Relaxed structures from a DFT study of interstitial O near the interface of amorphous HfO2 on amorphous InGa3Zn2O8

They can include metastable forms and reference structures, such as a clean host or a free molecule. Learned potentials proposed many of the starting structures, and made any amorphous part.

A periodic cell (Ga30Hf40In10O161Zn20, charge -2), relaxed in r2SCAN:
261
Lattice="11 0 0 0 11 0 0 0 25.96" pbc="T T T"
O 8.141 1.448 -0.001
Ga 0.819 4.816 0.15
Ga 1.717 9.404 0.369
O 0.438 1.308 0.506
O 4.637 0.012 0.671
O 4.448 5.762 0.7
O 10.225 5.857 0.907
O 3.385 8.519 0.88
Zn 4.789 1.943 0.991
In 9.708 2.447 1.127
O 0.153 8.254 1.095
O 7.738 9.919 1.238
O 1.772 5.543 1.618
Zn 7.258 0.78 1.698
O 7.121 5.818 1.684
Zn 7 7.948 1.721
In 9.777 9.755 1.85
Zn 5.634 4.592 2.019
Ga 4.507 9.765 2.043
O 1.166 10.362 1.955
Ga 1.395 1.263 2.141
O 3.152 2.005 2.16
O 6.159 2.677 2.187
Ga 0.467 6.798 2.256
O 0.62 3.046 2.428
In 3.436 6.768 2.383
O 8.827 7.725 2.428
O 9.285 0.829 2.504
Ga 8.859 5.668 2.497
O 8.933 3.762 2.592
Zn 2.561 3.834 2.684
O 5.205 8.055 2.842
O 5.852 0.06 3.024
O 1.748 7.809 3.164
O 4.17 4.9 3.351
O 3.441 10.157 3.514
Zn 7.517 2.938 3.575
O 10.568 5.838 3.559
Zn 4.125 1.03 3.663
Ga 1.612 9.63 3.678
Ga 0.099 4.095 3.881
O 10.234 9.6 4.019
O 1.165 0.729 4.079
O 8.176 5.969 4.336
In 10.073 0.758 4.491
In 8.972 7.917 4.523
Ga 6.75 10.62 4.53
O 1.843 4.286 4.596
Ga 5.383 7.833 4.703
O 7.022 8.846 4.795
O 3.485 6.893 4.908
O 8.045 0.896 5.022
O 10.224 2.948 5.037
Ga 3.431 5.034 5.148
O 3.689 1.979 5.232
O 6.633 3.488 5.151
Ga 7.194 5.145 5.583
O 1.624 9.305 5.563
O 5.876 6.397 5.728
O 5.849 0.249 6.021
In 1.911 1.254 5.984
Ga 2.74 8.011 6.136
Zn 5.061 2.867 6.176
O 4.547 8.674 6.384
O 9.712 7.883 6.478
O 10.812 0.317 6.57
Zn 10.981 9.321 6.592
Ga 7.455 1.103 6.795
Ga 10.439 3.369 6.796
O 4.059 4.498 6.834
Ga 4.725 10.364 7.13
O 1.065 2.648 7.303
O 10.52 5.115 7.31
O 7.92 5.172 7.313
O 3.019 0.023 7.386
Zn 5.65 7.235 7.402
O 6.306 2.313 7.61
O 9.095 2.294 7.602
Ga 9.121 6.583 7.629
O 2.017 7.405 7.716
O 8.296 10.745 7.832
Ga 9.934 0.591 8.222
Zn 0.93 5.848 8.27
O 7.39 7.624 8.251
O 0.374 9.792 8.644
In 7.699 3.58 8.699
O 5.752 10.368 8.65
Ga 4.21 4.646 8.757
O 4.543 6.636 8.878
Ga 7.445 9.397 8.872
Ga 2.17 10.321 8.868
Zn 1.763 2.637 9.01
Zn 5.463 1.532 9.2
O 3.763 2.855 9.152
O 10.205 6.87 9.22
Ga 2.85 7.371 9.442
O 3.442 9.165 9.55
O 6.004 4.598 9.591
O 2.368 5.446 9.598
O 1.934 0.754 9.952
Ga 10.724 8.662 10.002
O 9.925 0.978 10.055
O 7.188 2.018 10.114
O 8.956 9.294 10.135
In 6.335 6.623 10.168
O 8.879 4.129 10.461
O 6.442 8.818 10.501
O 1.342 7.817 10.602
Ga 4.869 9.882 10.626
Ga 9.566 5.843 10.69
O 4.831 0.705 10.793
O 1.153 3.123 10.763
Ga 8.331 0.907 11.036
Zn 0.507 0.41 11.16
In 3.288 1.988 11.2
O 8.152 6.824 11.188
Ga 1.853 4.795 11.408
Zn 7.236 3.444 11.567
O 3.541 4.007 11.708
O 10.989 5.297 11.694
Ga 7.975 8.774 11.696
O 5.068 6.674 11.834
O 0.083 9.581 11.869
In 10.289 3.123 12.045
O 7.76 10.646 12.244
O 4.514 9.352 12.341
O 8.353 2.083 12.527
Ga 4.744 5.057 12.514
Ga 1.134 8.023 12.492
O 10.965 1.261 12.82
O 2.111 6.296 12.822
O 2.768 0.887 12.881
O 6.261 4.151 12.968
Zn 5.688 8.049 13.152
O 1.262 3.675 13.349
O 10.59 7.375 13.391
O 7.593 8.204 13.38
Zn 10.36 10.39 13.484
Zn 3.476 10.201 13.599
O 9.705 4.188 13.818
Hf 0.259 5.494 13.89
O 2.119 8.605 14.035
Hf 7.462 0.787 14.121
Hf 1.564 1.883 14.115
O 4.316 5.243 14.361
Zn 8.921 7.393 14.524
O 5.787 2.035 14.689
Hf 3.181 6.909 14.699
O 8.949 10.645 14.794
O 4.919 7.933 14.928
Hf 5.763 4.024 15.041
O 0.554 10.8 15.043
O 6.136 10.603 15.239
O 8.515 2.108 15.381
O 3.083 2.466 15.403
O 1.674 5.647 15.384
O 3.318 10.596 15.477
O 7.362 5.042 15.593
O 10.08 5.947 15.616
O 0.433 2.178 15.784
Hf 9.166 4.071 15.842
Hf 4.617 1.01 16.07
O 7.936 7.827 16.128
Hf 1.596 9.459 16.131
Hf 9.976 0.833 16.177
Hf 6.168 8.831 16.39
O 2.736 7.684 16.573
O 0.017 8.117 16.659
O 5.409 3.963 17.013
Hf 1.889 3.09 17.084
O 10.975 4.126 17.052
Hf 0.707 6.218 17.124
O 5.499 7.157 17.529
O 10.107 10.354 17.545
O 5.963 1.224 17.569
O 8.474 4.223 17.738
Hf 9.133 8.473 17.687
O 3.532 1.912 17.784
Hf 6.891 5.6 17.808
O 7.477 9.664 17.843
O 2.142 10.175 17.835
O 4.929 9.685 17.875
O 9.569 1.763 17.966
O 2.199 4.876 18.011
Hf 3.709 8.013 18.428
O 1.153 1.994 18.553
O 8.26 6.826 18.676
Hf 5.276 2.876 18.805
Hf 10.143 3.58 18.94
O 10.765 5.728 18.924
O 1.656 7.481 18.902
Hf 6.295 10.904 19.134
Hf 2.637 0.614 19.227
Hf 9.952 0.28 19.385
O 6.128 4.758 19.419
O 10.125 8.424 19.465
O 3.833 6.408 19.642
O 6.879 2.152 19.811
O 4.593 0.963 19.907
Hf 1.757 5.613 19.992
O 3.23 9.334 20.043
O 0.825 10.825 20.031
O 8.15 10.819 20.066
O 8.919 4.489 20.283
O 4.134 3.51 20.398
O 0.739 3.89 20.431
Hf 0.978 8.81 20.382
O 9.92 1.998 20.475
Hf 9.461 6.489 20.47
O 6.013 9.701 20.841
O 2.374 1.574 21.112
O 0.413 6.839 21.19
Hf 7.547 3.342 21.28
Hf 4.674 5.403 21.251
O 8.044 7.678 21.317
Hf 0.577 2.183 21.597
O 10.13 9.815 21.557
Hf 7.958 9.628 21.738
O 2.62 5.841 21.801
Hf 4.282 9.106 21.858
Hf 4.19 2.079 21.989
O 6.588 4.985 21.976
O 5.199 7.251 22.031
O 2.047 8.717 22.157
O 4.296 0.023 22.482
O 6.18 2.248 22.511
O 9.076 5.665 22.52
O 8.687 2.773 22.888
O 4.173 4.066 22.862
Hf 7.232 6.71 23.007
O 0.531 3.328 23.186
Hf 1.462 7.034 23.156
O 0.49 0.776 23.265
O 10.428 7.926 23.312
O 6.994 8.748 23.404
O 8.613 10.681 23.399
Hf 10.563 9.958 23.522
Hf 9.745 4.281 23.806
O 3.283 1.828 23.924
O 4.113 9.024 24.021
Hf 7.106 2.29 24.407
O 3.022 6.354 24.399
O 0.299 5.802 24.499
O 5.742 6.007 24.453
Hf 4.106 0 24.553
O 6.197 0.362 24.599
Hf 1.339 1.923 24.776
Hf 4.027 4.496 24.772
O 8.35 6.871 24.824
O 1.126 8.549 24.774
O 8.043 4.059 24.939
Hf 7.5 9.88 25.085
Hf 10.213 7.447 25.332
Hf 4.519 7.495 25.292
O 2.232 10.958 25.325
O 5.414 3.07 25.395
O 9.584 9.485 25.378
O 10.656 3.454 25.52
O 2.297 3.718 25.531
Zn 7.207 5.566 25.769
O 6.163 8.435 25.95

A periodic cell (Ga30Hf40In10O161Zn20), relaxed in r2SCAN:
261
Lattice="11 0 0 0 11 0 0 0 25.96" pbc="T T T"
O 6.18 8.431 0.022
Ga 0.846 4.848 0.149
O 0.603 1.354 0.41
Ga 1.761 9.374 0.549
O 4.263 10.992 0.665
O 4.47 5.747 0.758
O 10.247 5.856 0.898
O 0.393 8.146 0.885
O 3.378 8.459 0.911
Zn 4.767 1.884 1.003
In 9.75 2.454 1.107
O 7.701 9.966 1.25
O 1.792 5.526 1.641
Zn 7.292 0.846 1.666
O 7.149 5.856 1.699
Zn 7.042 7.981 1.76
In 9.776 9.789 1.816
O 1.058 10.39 1.961
O 6.218 2.623 2.13
Zn 5.678 4.574 2.055
Ga 4.48 9.768 2.087
Ga 1.401 1.298 2.151
O 3.151 2.034 2.188
Ga 0.483 6.786 2.251
O 0.586 3.044 2.396
O 8.955 7.773 2.358
O 9.324 0.851 2.464
Ga 8.855 5.634 2.537
In 3.44 6.76 2.473
O 8.893 3.743 2.554
Zn 2.6 3.851 2.696
O 5.204 8.076 2.853
O 5.77 0.054 2.96
O 1.694 7.848 3.155
O 4.216 4.889 3.378
O 10.563 5.812 3.534
O 3.348 10.16 3.498
Zn 7.538 2.874 3.609
Zn 4.051 1.008 3.71
Ga 1.502 9.657 3.735
Ga 0.132 4.085 3.887
O 10.292 9.63 3.974
O 1.162 0.761 4.081
O 8.161 6.039 4.307
In 10.07 0.788 4.497
In 9.027 7.953 4.501
Ga 6.728 10.651 4.457
O 1.867 4.298 4.563
Ga 5.424 7.873 4.712
O 7.071 8.885 4.698
O 8.008 0.962 4.935
O 3.46 6.895 4.876
O 10.218 2.968 5.029
O 6.595 3.542 5.101
Ga 3.451 5.041 5.167
O 3.666 1.986 5.261
Ga 7.194 5.176 5.559
O 1.607 9.311 5.596
O 5.875 6.426 5.72
O 5.845 0.243 5.965
In 1.895 1.244 6.023
Ga 2.744 8.016 6.131
Zn 5.052 2.893 6.175
O 4.559 8.683 6.347
O 9.72 7.899 6.459
O 10.802 0.323 6.555
Zn 0 9.315 6.684
Ga 7.436 1.101 6.759
Ga 10.43 3.398 6.799
O 4.063 4.521 6.845
Ga 4.732 10.372 7.11
O 1.044 2.656 7.313
O 10.526 5.146 7.288
O 7.925 5.182 7.278
O 3.025 0.014 7.392
Zn 5.647 7.226 7.416
O 6.3 2.314 7.576
O 9.076 2.312 7.565
Ga 9.111 6.607 7.622
O 2.03 7.415 7.714
O 8.299 10.749 7.775
Ga 9.911 0.629 8.201
O 7.396 7.638 8.231
Zn 0.923 5.866 8.281
O 5.769 10.394 8.613
In 7.684 3.596 8.675
O 0.39 9.805 8.657
Ga 4.198 4.656 8.782
O 4.543 6.645 8.889
Ga 7.441 9.412 8.853
Ga 2.191 10.329 8.895
Zn 1.759 2.655 9.02
O 3.76 2.859 9.149
Zn 5.453 1.529 9.181
O 10.201 6.892 9.21
Ga 2.847 7.38 9.452
O 6.005 4.611 9.593
O 2.365 5.454 9.603
O 3.456 9.169 9.568
O 1.937 0.769 9.963
O 9.905 1 10.032
Ga 10.716 8.68 10.012
O 7.172 2.037 10.085
O 8.945 9.324 10.122
In 6.325 6.633 10.19
O 8.867 4.153 10.439
O 6.426 8.828 10.485
O 1.336 7.829 10.604
Ga 9.559 5.863 10.681
Ga 4.862 9.883 10.666
O 4.828 0.705 10.784
O 1.137 3.137 10.765
Ga 8.308 0.926 11.014
Zn 0.481 0.434 11.136
In 3.295 1.992 11.21
O 8.151 6.853 11.184
Ga 1.847 4.798 11.423
Zn 7.214 3.468 11.537
O 3.548 4.018 11.697
O 10.975 5.317 11.698
Ga 7.959 8.801 11.686
O 5.07 6.679 11.864
O 0.079 9.595 11.863
In 10.264 3.149 12.028
O 7.706 10.674 12.214
O 4.513 9.365 12.381
O 8.339 2.104 12.501
Ga 4.741 5.056 12.535
Ga 1.136 8.034 12.496
O 10.954 1.281 12.803
O 2.114 6.313 12.825
O 2.781 0.921 12.918
O 6.269 4.153 12.976
Zn 5.696 8.056 13.174
O 1.278 3.708 13.332
O 10.595 7.395 13.415
O 7.599 8.237 13.379
Zn 10.373 10.409 13.474
Zn 3.452 10.217 13.625
O 9.707 4.195 13.83
Hf 0.259 5.511 13.89
Hf 7.42 0.809 14.086
Hf 1.526 1.914 14.1
O 2.108 8.617 14.055
O 4.323 5.233 14.388
Zn 8.93 7.432 14.522
O 5.724 2.037 14.692
Hf 3.193 6.917 14.702
O 8.934 10.68 14.74
Hf 5.795 4.031 15.046
O 4.942 7.932 14.957
O 0.564 10.843 15.056
O 6.131 10.614 15.246
O 8.445 2.131 15.354
O 1.678 5.668 15.383
O 2.99 2.398 15.485
O 3.318 10.558 15.527
O 7.382 5.061 15.623
O 10.097 5.933 15.639
O 0.318 2.268 15.725
Hf 9.186 4.058 15.842
Hf 9.937 0.856 16.122
Hf 4.6 0.99 16.088
O 7.981 7.886 16.141
Hf 1.578 9.46 16.145
Hf 6.194 8.859 16.389
O 2.75 7.69 16.575
O 0.019 8.104 16.697
O 5.429 3.952 17.027
Hf 1.821 2.995 17.135
O 10.969 4.126 17.116
Hf 0.704 6.199 17.114
O 5.518 7.174 17.543
O 10.153 10.376 17.495
O 5.957 1.202 17.58
Hf 9.164 8.486 17.724
O 8.454 4.251 17.759
Hf 6.895 5.617 17.825
O 9.523 1.816 17.908
O 3.518 1.883 17.863
O 4.963 9.7 17.888
O 7.524 9.708 17.865
O 2.145 10.07 17.901
O 2.209 4.807 18.01
Hf 3.744 8.038 18.4
O 1.079 1.765 18.523
O 8.292 6.853 18.672
Hf 5.291 2.832 18.782
O 1.694 7.445 18.897
Hf 10.055 3.666 18.956
O 10.757 5.767 18.955
Hf 6.401 10.921 19.166
Hf 10.045 0.376 19.267
Hf 2.686 0.512 19.277
O 6.124 4.735 19.444
O 10.166 8.477 19.555
O 3.859 6.428 19.669
O 6.933 2.078 19.771
Hf 1.789 5.577 19.927
O 4.64 0.918 19.96
O 3.261 9.383 20.057
O 8.338 10.745 20.15
O 0.798 10.794 20.148
O 0.764 3.849 20.324
O 4.193 3.414 20.42
O 8.903 4.567 20.366
Hf 1.126 8.759 20.392
O 9.875 2.054 20.455
Hf 9.464 6.621 20.529
O 6.036 9.677 20.815
O 2.387 1.553 21.127
Hf 4.731 5.295 21.18
O 0.486 6.79 21.229
O 7.743 7.544 21.218
Hf 7.588 3.264 21.255
Hf 0.581 2.225 21.517
O 2.666 5.547 21.75
Hf 7.897 9.524 21.772
Hf 4.352 9.005 21.89
O 10.667 9.518 21.878
Hf 4.226 1.981 21.989
O 6.612 4.872 22.021
O 5.177 7.12 22.084
O 2.328 8.405 22.096
O 9.692 8.47 22.209
O 6.233 2.118 22.495
O 4.278 10.941 22.536
O 9.113 5.802 22.591
O 8.705 2.77 22.887
O 4.234 3.929 22.904
Hf 7.153 6.652 22.976
O 0.525 3.43 23.102
Hf 1.643 6.762 23.058
O 0.393 0.916 23.244
O 6.902 8.741 23.404
O 8.678 10.617 23.411
Hf 9.705 4.3 23.774
Hf 10.711 10.13 23.835
O 3.171 1.696 24.011
O 0.501 8.246 24.087
O 4.139 8.913 24.053
Hf 7.097 2.244 24.402
O 3.072 6.311 24.41
O 0.271 5.786 24.456
O 5.752 5.947 24.503
Hf 3.937 10.86 24.569
O 6.1 0.309 24.71
Hf 1.278 2.137 24.678
Hf 4.126 4.461 24.776
O 8.324 6.927 24.814
O 8.017 4.049 24.921
O 1.86 10.392 24.983
Hf 7.478 9.884 25.082
O 5.423 3.003 25.413
Hf 4.566 7.442 25.374
Hf 10.177 7.351 25.359
O 10.654 3.494 25.492
O 2.311 3.8 25.472
O 9.613 9.455 25.502
Zn 7.247 5.56 25.794
O 8.229 1.394 25.872

A periodic cell (Ga30Hf40In10O161Zn20), relaxed in r2SCAN:
261
Lattice="11 0 0 0 11 0 0 0 25.96" pbc="T T T"
O 6.182 8.432 0.022
Ga 0.846 4.85 0.15
O 0.603 1.356 0.411
Ga 1.761 9.376 0.55
O 4.264 10.994 0.665
O 4.471 5.748 0.758
O 10.248 5.857 0.898
O 0.392 8.149 0.887
O 3.379 8.46 0.911
Zn 4.768 1.885 1.003
In 9.751 2.455 1.108
O 7.702 9.967 1.251
O 1.793 5.528 1.641
Zn 7.293 0.848 1.667
O 7.15 5.857 1.699
Zn 7.042 7.982 1.76
In 9.777 9.79 1.817
O 1.059 10.392 1.961
O 6.219 2.624 2.131
Zn 5.679 4.575 2.055
Ga 4.481 9.77 2.087
Ga 1.402 1.3 2.151
O 3.152 2.036 2.188
Ga 0.484 6.787 2.252
O 0.586 3.046 2.396
O 8.956 7.774 2.358
O 9.325 0.852 2.465
Ga 8.856 5.636 2.537
In 3.441 6.761 2.473
O 8.894 3.744 2.554
Zn 2.601 3.853 2.696
O 5.205 8.077 2.853
O 5.771 0.055 2.96
O 1.696 7.85 3.155
O 4.217 4.891 3.378
O 10.564 5.814 3.534
O 3.349 10.161 3.498
Zn 7.539 2.876 3.609
Zn 4.051 1.01 3.71
Ga 1.504 9.658 3.736
Ga 0.133 4.087 3.888
O 10.293 9.632 3.974
O 1.163 0.763 4.082
O 8.162 6.04 4.308
In 10.071 0.789 4.497
In 9.028 7.955 4.501
Ga 6.729 10.652 4.457
O 1.868 4.3 4.564
Ga 5.424 7.874 4.712
O 7.071 8.886 4.699
O 8.009 0.964 4.936
O 3.461 6.896 4.877
O 10.219 2.97 5.029
O 6.596 3.543 5.101
Ga 3.452 5.042 5.168
O 3.667 1.988 5.261
Ga 7.195 5.177 5.559
O 1.608 9.312 5.597
O 5.876 6.427 5.72
O 5.846 0.244 5.965
In 1.896 1.246 6.024
Ga 2.745 8.017 6.131
Zn 5.053 2.894 6.175
O 4.56 8.684 6.348
O 9.721 7.9 6.46
O 10.802 0.324 6.556
Zn 0.001 9.316 6.684
Ga 7.437 1.103 6.759
Ga 10.43 3.399 6.799
O 4.064 4.523 6.845
Ga 4.733 10.374 7.111
O 1.044 2.657 7.314
O 10.526 5.147 7.289
O 7.926 5.183 7.279
O 3.025 0.016 7.393
Zn 5.648 7.228 7.416
O 6.301 2.316 7.576
O 9.077 2.313 7.565
Ga 9.111 6.608 7.622
O 2.031 7.416 7.714
O 8.299 10.751 7.776
Ga 9.911 0.631 8.201
O 7.397 7.639 8.232
Zn 0.924 5.868 8.282
O 5.769 10.395 8.614
In 7.684 3.597 8.676
O 0.391 9.806 8.657
Ga 4.199 4.658 8.783
O 4.543 6.647 8.889
Ga 7.441 9.414 8.853
Ga 2.191 10.33 8.895
Zn 1.76 2.656 9.02
O 3.761 2.86 9.149
Zn 5.454 1.531 9.182
O 10.201 6.893 9.211
Ga 2.848 7.381 9.452
O 6.006 4.612 9.593
O 2.366 5.455 9.604
O 3.457 9.17 9.569
O 1.937 0.77 9.963
O 9.906 1.001 10.032
Ga 10.717 8.681 10.012
O 7.172 2.038 10.086
O 8.945 9.325 10.123
In 6.325 6.635 10.19
O 8.868 4.154 10.44
O 6.426 8.829 10.485
O 1.337 7.83 10.605
Ga 9.559 5.865 10.682
Ga 4.863 9.884 10.667
O 4.829 0.706 10.785
O 1.139 3.138 10.766
Ga 8.309 0.927 11.014
Zn 0.481 0.435 11.136
In 3.296 1.993 11.21
O 8.151 6.854 11.185
Ga 1.848 4.8 11.424
Zn 7.215 3.469 11.538
O 3.549 4.019 11.699
O 10.976 5.319 11.698
Ga 7.959 8.802 11.686
O 5.07 6.681 11.864
O 0.079 9.596 11.864
In 10.265 3.15 12.028
O 7.707 10.675 12.215
O 4.514 9.367 12.382
O 8.34 2.105 12.502
Ga 4.742 5.058 12.535
Ga 1.137 8.036 12.497
O 10.955 1.282 12.804
O 2.114 6.315 12.826
O 2.782 0.923 12.918
O 6.271 4.156 12.976
Zn 5.696 8.058 13.175
O 1.278 3.709 13.333
O 10.596 7.397 13.416
O 7.599 8.239 13.38
Zn 10.373 10.411 13.474
Zn 3.453 10.218 13.626
O 9.707 4.197 13.83
Hf 0.26 5.512 13.89
Hf 7.421 0.81 14.086
Hf 1.526 1.915 14.1
O 2.109 8.618 14.055
O 4.324 5.234 14.388
Zn 8.93 7.433 14.523
O 5.724 2.038 14.692
Hf 3.194 6.918 14.702
O 8.934 10.681 14.741
Hf 5.796 4.032 15.046
O 4.942 7.934 14.958
O 0.565 10.845 15.057
O 6.131 10.616 15.247
O 8.446 2.132 15.355
O 1.678 5.669 15.383
O 2.99 2.4 15.486
O 3.319 10.56 15.527
O 7.383 5.063 15.623
O 10.098 5.935 15.639
O 0.318 2.27 15.725
Hf 9.187 4.059 15.842
Hf 9.938 0.857 16.122
Hf 4.601 0.992 16.088
O 7.981 7.887 16.142
Hf 1.579 9.462 16.145
Hf 6.194 8.86 16.39
O 2.75 7.691 16.576
O 0.019 8.106 16.698
O 5.429 3.953 17.027
Hf 1.822 2.997 17.136
O 10.969 4.128 17.117
Hf 0.705 6.201 17.114
O 5.519 7.175 17.543
O 10.154 10.377 17.496
O 5.958 1.203 17.581
Hf 9.164 8.488 17.725
O 8.454 4.253 17.759
Hf 6.896 5.619 17.825
O 9.523 1.818 17.908
O 3.518 1.885 17.863
O 4.964 9.7 17.889
O 7.524 9.71 17.865
O 2.146 10.072 17.901
O 2.21 4.809 18.011
Hf 3.744 8.039 18.401
O 1.079 1.767 18.523
O 8.293 6.854 18.672
Hf 5.292 2.834 18.782
O 1.695 7.447 18.898
Hf 10.055 3.668 18.956
O 10.757 5.768 18.955
Hf 6.401 10.922 19.167
Hf 10.045 0.377 19.267
Hf 2.687 0.514 19.278
O 6.125 4.737 19.443
O 10.166 8.478 19.556
O 3.86 6.43 19.669
O 6.934 2.08 19.771
Hf 1.79 5.578 19.928
O 4.64 0.919 19.96
O 3.262 9.385 20.058
O 0.798 10.796 20.147
O 8.338 10.747 20.15
O 0.764 3.851 20.324
O 4.194 3.416 20.42
O 8.903 4.568 20.366
Hf 1.127 8.761 20.393
O 9.876 2.056 20.455
Hf 9.464 6.622 20.53
O 6.037 9.679 20.817
O 2.387 1.555 21.127
Hf 4.732 5.297 21.18
O 0.486 6.791 21.23
O 7.745 7.546 21.218
Hf 7.589 3.265 21.255
Hf 0.582 2.227 21.518
O 2.667 5.549 21.751
Hf 7.899 9.526 21.773
Hf 4.352 9.007 21.89
O 10.667 9.521 21.879
Hf 4.226 1.983 21.989
O 6.612 4.874 22.021
O 5.178 7.122 22.084
O 2.329 8.407 22.096
O 9.694 8.473 22.214
O 6.233 2.12 22.495
O 4.277 10.943 22.536
O 9.114 5.804 22.59
O 8.706 2.772 22.887
O 4.235 3.931 22.904
Hf 7.154 6.654 22.976
O 0.525 3.432 23.102
Hf 1.644 6.764 23.058
O 0.393 0.918 23.245
O 6.905 8.742 23.406
O 8.678 10.621 23.411
Hf 9.706 4.302 23.775
Hf 10.712 10.132 23.836
O 3.171 1.698 24.01
O 0.504 8.248 24.089
O 4.14 8.915 24.053
Hf 7.098 2.245 24.402
O 3.073 6.312 24.41
O 0.272 5.788 24.456
O 5.753 5.948 24.502
Hf 3.937 10.862 24.569
O 6.099 0.31 24.709
Hf 1.279 2.139 24.679
Hf 4.127 4.462 24.776
O 8.326 6.925 24.814
O 8.018 4.049 24.922
O 1.861 10.395 24.983
Hf 7.478 9.888 25.083
O 5.424 3.004 25.413
Hf 4.567 7.443 25.374
Hf 10.178 7.352 25.36
O 10.655 3.496 25.492
O 2.311 3.802 25.473
O 9.613 9.456 25.501
Zn 7.247 5.56 25.795
O 8.229 1.394 25.871
